First-principles data

Ni5AlAs [P4/mmm], neutral Ni vacancy (10-fold site), 28-atom cell by TASK -> average DOS within approximately ±0.4 eV of the Fermi level 0.367 states/eV per atom
Ti2AlC [R-3m] by r2SCAN+D3(BJ)-ATM -> average DOS within approximately ±0.4 eV of the Fermi level 0.387 states/eV per atom
Ti$_{6}$GaSi (titanium gallium silicide) [P$\bar{6}$m2], neutral titanium-site vacancy (site 1 of 2), 24-site supercell by HSE06 -> average DOS within approximately ±0.4 eV of the Fermi level 0.625 states/eV per atom
TaNbMo$_{2}$C$_{2}$ (tantalum niobium molybdenum carbide) [P3m1] by PBEsol -> average DOS within approximately ±0.4 eV of the Fermi level 0.378 states/eV per atom
Ba-Ca-Pd compound BaCaPd$_{10}$ [Pmmm], neutral native barium interstitial, 24-site supercell by BLYP -> average DOS within approximately ±0.4 eV of the Fermi level 0.759 states/eV per atom
Fr2CuF5 [P4/mmm], neutral F vacancy (5-fold site), 32-atom cell by r2SCAN+D4 -> average DOS within approximately ±0.4 eV of the Fermi level 0.078 states/eV per atom, spin polarisation in the vicinity of the Fermi level -57.09 %, net μ$_{spin}$ per cell 7 μB, maximum local spin moment 1.173 μB
Mo-Pd compound MoPd$_{4}$ [I4/m], neutral molybdenum-site vacancy, 30-site supercell by PBEsol -> average DOS within approximately ±0.4 eV of the Fermi level 0.925 states/eV per atom
Hf4Zr8Nb4CN15 [Cm] by HISS -> average DOS within approximately ±0.4 eV of the Fermi level 0.297 states/eV per atom
delafossite CoPtO$_{2}$ by HISS -> average DOS within approximately ±0.4 eV of the Fermi level 0.070 states/eV per atom
V-Mn-Ga compound VMnGa [I4mm], neutral antisite vanadium on the gallium sublattice, 27-site supercell by HSE06 -> average DOS within approximately ±0.4 eV of the Fermi level 0.462 states/eV per atom
Ca$_{2}$Ni$_{3}$AlSi$_{4}$ (calcium nickel aluminum silicide) [P$\bar{4}$m2], tin substitutional on aluminum, 1 of 4 replaced by HSE06 -> average DOS within approximately ±0.4 eV of the Fermi level 0.302 states/eV per atom
diplatinum silicide [P31m], nickel substitutional on platinum (11-fold site), 1 of 18 replaced by AM05 -> average DOS within approximately ±0.4 eV of the Fermi level 0.215 states/eV per atom